Calculated properties

According to r²SCAN, BaAl₃Si (I4mm, #107) has a formation energy per atom of -0.28 eV per atom.
According to HSE, MgHg₂S₃ (Immm, #71) has a formation energy per atom of -0.50 eV per atom.